Calculated properties

We ran r²SCAN on A15 Nb3Ga [Pm-3n] and found that its ΔH_f is -0.24 eV per atom.
When the (112̄0) surface plane of Ga₂Al₂N₃P [R3m, No. 160] (slab thickness = 8.2 Å) is calculated with r²SCAN, the γ_surf is 0.98 J/m^2.
We ran HSE06 on a neutral B vacancy in BSiPN4 [R3] (56-atom cell) and found that its calculated largest energy gap near the Fermi level is 3.692 eV, its calculated HOMO-LUMO gap is 1.103 eV, its total magnetic moment per cell is 3 Bohr magnetons and its maximum local spin moment is 0.527 Bohr magnetons.
We ran HISS on the (010) surface plane of ScSeS [P1̄, No. 2] (slab thickness = 9.6 Å) and found that its calculated direct gap E_g,dir is 2.994 eV.
We ran LDA on Y₂MoWAs₆ [Pm, No. 6] (remark: doubtful: it includes the strain energy of another functional's geometry) and found that its ΔH_f is -0.12 eV per atom.
When the neutral Oᵢ defect in LaCr₂Si₂C [P4/mmm, No. 123] (supercell size: 24 atoms) is calculated with BEEF-vdW, the electronic density of states near the Fermi level (within about 0.4 eV) is 0.622 states/eV per atom, the spin polarization near E_F is 3.13 %, the total magnetic moment per cell is 6.898 Bohr magnetons and the maximum local spin moment is 1.163 Bohr magnetons.
We ran HISS on Rh substituting for Co in CaCo2SiP [I4mm] (1 in 10) and found that its electronic density of states near the Fermi level (within about 0.4 eV) is 0.194 states/eV per atom.
When the (100) surface plane of Fe₂Zr₂CSi₂ [C2/m, No. 12] (slab thickness = 7.9 Å) is calculated with r²SCAN (remark: doubtful), the electronic density of states near the Fermi level (within about 0.2 eV) is 0.510 states/eV per atom, the spin polarization near E_F is 8.67 % and the maximum local spin moment is 2.353 Bohr magnetons.